Calculated properties

crystal  space group  system  functional  remark  result
MoNF_ads + H_ads → MoN_ads + HF_ads on Mo2N(001) (β phase, Mo/N-terminated)  -  -  RPBE//rev-vdW-DF2  the saddle is only one stage's, and another may be higher; DFT didn't follow the whole path; the top lies below the separated reactants or products  energy barrier measured from the isolated adsorbed reactants 2.09 eV
amorphous oxide with a metal composition of In:Ga:Zn = 1:3:2  -  O atom (neighbours Ga at 1.90 Å (which has 5 O), In at 2.09 Å (5 O), In at 2.22 Å (6 O)), defect-free, quenched sample 2, 1 eV broadening, energy scale calibrated to ZnO's measured peak  r2SCAN with a full core hole  such values missed their lab check; a learned potential made the glass  O K-edge absorption threshold (taken at a cross-section of 0.25 Mb) 531.48 eV; O K-edge XAS centroid (528–548 eV) 538.63 eV; 1st peak energy in O K-XANES (of 4 peaks) 533.1 eV; O K-edge XAS peak position (peak 2 of 4) 541.3 eV; O K-edge photoabsorption peak location (no. 3 of 4) 543.4 eV; O K-edge XAS peak position (4th of 4 peaks) 546.2 eV
an antiparallel bilayer of H-MoTe2 with its upper layer shifted 7/12 of the cell's long diagonal from AbA AcA stacking  -  sites lettered from the bottom, anions in capitals, AbA BaB is at 1/3  r2SCAN+rVV10  not checked against measurements  energy difference ΔE with respect to the AbA BaB stacking order 39.26 meV per unit cell; interlayer gap Δz between the interfacial atomic planes 3.745 Å
amorphous oxide with a metal composition of In:Ga:Zn = 5:1:3  -  In atom (bonded to 5 O and 1 H; to 5 O without the defect; 2.29 Å from the defect) at interstitial H (charge -1; as H on metal; nearest metals In at 2.0 Å, In at 2.1 Å, In at 2.3 Å, Zn at 2.8 Å and Ga at 3.4 Å)  HSE06 on r2SCAN geometries  such values missed their lab check, which had only other elements; a learned potential made the glass; usually not the lowest form at this charge  ¹¹⁵In quadrupolar coupling constant C_Q -168 MHz
bare Ru(0001) versus amorphous SiO2 with 4.1 OH per nm²  -  initial uptake of bis(acetylacetonato)dicarbonylruthenium after the inhibitor (dimethylamino)trimethylsilane (100 Pa; a full layer wherever it stays), precursor at 10 Pa  transition-state theory on optB88-vdW//r2SCAN+rVV10 (no better than guessing on published processes)  r2SCAN+rVV10 missed its lab check on sticking probabilities; first steps on ideal surfaces, not a film's selectivity; one patch of a glass that a learned potential made; the limits are for a further step that takes 1 s or no time; the slab has a lower form; this approach missed its lab check on selectivity; uptake on Ru(0001) is rough; uptake on SiO2 is rough  lower bound on log10(r_uptake on Ru(0001) / r_uptake on SiO2) at 250 °C 21.9; upper bound of log_10(r_Ru(0001)/r_SiO2), r = uptake rate, at 250 °C 23.6
Mg and Si co-doped wurtzite AlN (16.7% and 16.7% of cation sites, respectively)  -  stress-free, one quasi-random Al32Mg8Si8N48 cell  r2SCAN+rVV10  this method missed its lab check  square of the thickness-mode electromechanical coupling factor kt 6.7 %
cleavage of the Si–O bond by HCl in water for the Si(OH)2F-OSiH3 cluster model of SiO2  -  3 further explicit waters, etchant at 1 mol/L, its parts already together, direct path with no adduct  ωB97M-V/SMD//B3LYP-D4  this method missed its lab check; the change with temperature is unreliable  ΔG‡(80 °C, largest rise from reactants or any earlier minimum) 93.4 kJ/mol; log₁₀(k_TST/s⁻¹) per bond (80 °C, [preassociated etchant] = 1 M) -0.9
an adatom of Au on free-standing monolayer 2H-WS2  -  -  HSE06 hybrid DFT  not checked against measurements  E_f(q = 0), μ_Au = μ(fcc Au) 2.54 eV
ZnInGaO4  R3m  Y on In's site, ordered model, neutral, averaged over directions  HSE06 (partly with r2SCAN force constants) + T-matrix and Boltzmann transport  the same calculation in r2SCAN missed its lab check; the real, disordered material conducts heat much less well  lattice heat conductivity for 1 × 10¹⁷ defects per cubic centimetre at 300 K 25.4 W/m-K; lattice thermal conductivity (LTC) with 1 × 10^18 defects/cm^3 at T = 300 K 25.4 W/m-K; 300 K lattice thermal conductivity at a defect density of 1E19 cm-3 25.3 W/m-K; lattice contribution to the thermal conductivity at 300 K with 1 × 10²⁰ defects per cm³ 24.8 W/m-K; phonon thermal conductivity at 300 K and a defect density of 1 × 10²¹ cm⁻³ 21.2 W/m-K
NH2- and H-passivated Si(100)-2×1 (one of each per dimer, NH2 lining one side of the row and H the other)  -  C atom (bonded to H, 2 C and Mg; one of 7 alike) of intact adsorbed MgCp2, coverage 0.85 per nm²  r2SCAN ΔSCF on r2SCAN+rVV10 geometries  its lab check passed, but had no case like this; partly dissociated, with a bond stretched by over 18%  C 1s XPS peak position on a binding-energy scale zeroed at the adsorbate-free surface's vacuum level and calibrated with one measured line 287.62 eV
bare Rh(111)  -  Ge atom (bonded to 3 Rh of the surface) of reacted GeCl4 (split into Ge (on Rh) and 4 × Cl (on Rh)), coverage 1.01 per nm²  RPBE ΔSCF on r2SCAN+rVV10 geometries  not checked against measurements; a 3p hole stands in for the 3d one; other products may be lower  ΔEB(Ge 3d5/2) relative to Ge bound to 4 Cl in GeCl4(g), with the adsorbate-free work function φ added to the Fermi-referenced EB -5.62 eV
Cu(110) slab, initially bare, with Br surface coverage of 16.7 atoms per square nanometre  -  reaction HBr(g) → Br(surface) + 1/2 H2(g), 0.72 nm² cell  RPBE//r2SCAN+rVV10  r2SCAN+rVV10 missed its lab check; a rebuilt layer, which a real surface needn't reach  mean reaction energy between zero coverage and this coverage -0.39 eV
B4 zinc oxide  -  Na(Zn) center, in its lowest form at each charge  HSE06 hybrid DFT  not checked against measurements  elastic dipole P at charge -1, Fermi level at the valence band maximum, with Pij = P δij (positive for expansion of the host) 4.4 eV
an O vacancy with added NH near the interface of amorphous SiO2 on amorphous InGaZnO4 (model 2)  -  1.7 Å into the amorphous SiO2 from interface 1  HSE06 hybrid DFT  one site in one model  net spin moment of the cell at charge +2 0.00 μB
isolated O⁰–Co⁰ atom pair  -  lowest electronic state found, the interaction energy over the bare nuclei's repulsion  scalar-relativistic r2SCAN  not checked against measurements; r2SCAN's free Co atom has a configuration that isn't the lowest in CCSD(T)  φ(r = 1.3 Å) -0.000631; φ(r = 1.4 Å) -0.00155
non-crystalline Ga2O3  -  O atom (bonded to 3 Ga; 2.41 Å from the defect) at interstitial H (charge -1; as H on metal; nearest metals Ga at 1.6 Å, Ga at 2.0 Å, Ga at 2.7 Å, Ga at 2.8 Å and Ga at 3.2 Å)  LAK on r2SCAN geometries  such values missed their lab check; a learned potential made the glass; usually not the lowest form at this charge  ¹⁷O QCC (C_Q) 5.23 MHz
amorphous Si3N4 surface with 4.3 NH2 nm⁻² and 4.3 NH nm⁻²  -  inhibitor layer of (3-aminopropyl)triethoxysilane (bound by APTES → SiC9H22NO3* + H*, opening a bond of the surface), 1.16 nm² cell  r2SCAN+rVV10  this method missed its lab check on layers' densities and losses; one patch of a glass that a learned potential made; sensitive to the site; the slab has a lower form; this layer may not form  ΔE_rxn per added molecule, 0 → 0.9 nm⁻² -1.66 eV; ΔE_rxn per added molecule, 0.9 → 1.7 nm⁻² -1.79 eV; ΔE_rxn per added molecule, 1.7 → 2.6 nm⁻² -0.93 eV
pristine molybdenum (110) surface  -  one impact of a neutral 25 eV F atom, incident along the normal, on a line that passes 0.87 Å from Mo at the top and 0.84 Å from Mo 2.1 Å below the top, slab at 0 K, depths below the host's highest atom, negative above it  r2SCAN molecular dynamics  one trajectory, not a mean  ΔE_pot at 0.5 fs -2.47 eV; ΔE_pot at 4.3 fs -3.84 eV; ΔE_pot at 7.9 fs -4.38 eV; ΔE_pot at 11.8 fs 6.16 eV; ΔE_pot at 13.2 fs 10.80 eV; ΔE_pot at 17 fs 1.07 eV
rutile MgF2  P42/mnm  La on Mg's site, with the pure elements as reservoirs  r2SCAN with HSE06 band edges  not converged with the cell's size; not checked against measurements  formation energy with the Fermi level at midgap -0.91 eV; preferred defect charge q with the electron chemical potential at mid-gap 1 e
the gas-phase ion-pair formation e⁻ + GeMe3(CH2Ph) → GeMe3⁺ + CH2Ph⁻ + e⁻  -  -  PBE0-D3(BJ)//ωB97X-D3(BJ)  not checked against measurements  reaction threshold energy from thermochemistry at 0 K 8.32 eV
aqueous cleavage of the In-O bond of In(OH)2(H2O)-OSn(OH)3 (a cluster model of an oxide of In, Ga, Zn or Sn, such as IGZO or ITO) by water  -  3 further explicit waters, in pure water, hydrolysis  ωB97M-V/C-PCM//B3LYP-D4  this method missed its lab check; includes the metal's uptake of water; the metal may hold too few waters; forms with a further bridge, which can be much lower, were left out  Gibbs free energy of the reactant complex relative to the separated reactants at 25 °C -93.7 kJ/mol; free energy barrier to In–O bond breaking measured from the isolated reactants at 25 °C -50.6 kJ/mol; ΔGPC relative to isolated reactants (T = 25 °C) -45.3 kJ/mol
fluorinated monoclinic HfO2(001) with 7.6 × 10¹⁴ bridging F atoms/cm²  -  Hf atom (bonded to 4 Cl, and to O and F of the surface) of intact adsorbed HfCl4, coverage 0.95 per nm²  HSE06 ΔSCF on r2SCAN+rVV10 geometries  its lab check passed, but had no case like this; one of several forms of this termination; the surface is metastable, as it has a lower form; less sure for a transition metal in a compound  Hf 4f7/2 relative binding energy (substrate line set to zero) 0.49 eV
rutile TiO2 with 1 Y for Ti and 1 Sb for Ti in 8 formula units  -  lowest arrangement found, stress-free, space group C2/m  r2SCAN+rVV10  not checked against measurements  effective number of neighbours coordinating antimony 5.9; maximum displacement of antimony atoms from their ideal sites 0.00 Å; average bond length dav of Y 2.197 Å; minimum Y bond distance d_min 2.160 Å; effective number of neighbours coordinating yttrium 6; maximum displacement of yttrium atoms from their ideal sites 0.00 Å
CH2CN adsorbed on Ni/Si-terminated NiSi(111) precovered with 13.0 Si per nm²  -  1.16 nm² cell  rev-vdW-DF2  -  shortest adsorbate-to-substrate C–Si bond distance 1.93 Å; shortest adsorbate-to-substrate N–Si bond distance 1.78 Å; carbon–hydrogen bond length in the adsorbate 1.09 Å; C–C bond distance in the adsorbate 1.34 Å; carbon–nitrogen bond length in the adsorbate 1.44 Å
gaseous RuMeF2⁻  -  triplet, anion of: difluoro(methyl)ruthenium  PBE0-D3(BJ)//ωB97X-D3(BJ)  the singlet is spin-contaminated, so the true gap is probably about twice this  singlet–triplet splitting ΔEST (singlet minus triplet, no ZPE) 0.40 eV
amorphous Si40O40N18C10H14 cell representing SiOCN with 11 at.% H  -  reaction Si-N + HF → Si-F + H-N of one molecule with one Si-N bond, at one 1.75 Å bond picked for a low product, with the attacked Si bonded to 2 O and 2 N, and the leaving N to 3 Si at angles of 125° and 126° to the bond, at the transition state  r2SCAN+rVV10  the glass is a bond-switching model  magnitude of the imaginary frequency with all other glass atoms fixed 226 cm⁻¹; leaving-group distance d(Si–N_lg) at the attacked Si 1.89 Å; interatomic distance from the attacked Si center to the F of the reacting molecule 2.16 Å; distance between the attacking molecule's fluorine and the transferring hydrogen 1.37 Å; leaving N–transferred H separation 1.13 Å
free-standing (001) slab of monoclinic (P21/c) ZrO2 with 6 cation layers  -  with 4 H2O taken up on each face per 27 Å² cell  r2SCAN+rVV10  not checked against measurements  interlayer relaxation between cation layers 1 and 2 relative to the bulk (numbered from the surface, averaged over both faces) 0.7 %; interlayer relaxation between cation layers 2 and 3 relative to the bulk (numbered from the surface, averaged over both faces) -0.1 %; interlayer relaxation between cation layers 3 and 4 relative to the bulk (numbered from the surface, averaged over both faces) 0.2 %
V_O with added H near the a-HfO2/a-InGa3Zn2O8 interface  -  2.0 Å into the amorphous HfO2 from interface 1  HSE06 hybrid DFT  one site in one model; the passivant doesn't stay bonded at the defect  net spin moment of the cell at charge +3 0.00 μB; H–O bond length, the shortest bond of the H atom, in charge state +3 0.985 Å; intrinsic atomic orbital (IAO) partial charge of H in charge state +3 0.35 e
one O atom filling a monovacancy 4.4 Å beneath the W(110) surface  -  O relaxes off the site  rev-vdW-DF2  this method missed its lab check on pure metals  substitution energy of O for W (O referenced to gas-phase H2O minus H2, W to solid W) 3.07 eV
ferroelectric o-phase (Pca21) Hf0.5Zr0.5O2 (001) layer between two grounded Mo (110) contacts  -  8 cation planes thick, ordered alloy, bcc Mo strained to fit the film, abrupt single-domain model, polarization counted from cubic fluorite, with 1 O removed for each outermost cation at its top interface  PBEsol on r2SCAN+rVV10 geometries  not checked against measurements; such voltages were far off in lab checks, mostly with the wrong sign  built-in potential at zero displacement field (top minus bottom electron barrier) -0.57 V
the first transition state in the aqueous cleavage of the Si-O bond of Si(OSiH3)2F-OSiH3 (a cluster model of SiO2) by HF with H3PO4  -  3 further explicit waters, etchant at 1 mol/L, its parts already together, associative path; at this point: Si-F forms and H transfer  B3LYP-D4/C-PCM  -  length of the Si–O bond to the leaving group 1.615 Å; absolute value of the imaginary frequency 143 cm⁻¹; Si-F distance (forming bond) 2.268 Å; angle θ between the incipient bond and the bond to the leaving group (LG) 80 degrees
4H-SiC  P63mc  interstitial F next to interstitial O, 4H polytype, charge -1, on the C site with 4 Si at 1.88 to 1.90 Å, atom: F with 3 Si at 1.86 to 1.99 Å, 1 O at 2.21 Å and 5 C at 2.29 to 2.33 Å, part of the defect  r2SCAN meta-GGA  -  QTAIM atomic charge of F in the ground state -0.94 e